Crystal, Symmetry, Method, Result
Zr5Hg, P4/mmm, r2SCAN meta-GGA, wavenumber of the lowest-lying optical phonon at the Brillouin zone centre (negative if imaginary) 55.49 1/cm
Co2Pt, P-3m1, EAM (force field), V/N 12 Å^3/atom